Crystal	Symmetry	Functional	Result
Ba7Sr2Al6O18	Pnnm	HSE06 hybrid DFT	computed electronic band gap 5.36 eV
TiNb3V7Mo	P3m1	linear response in r2SCAN	electron-phonon coupling constant 0.42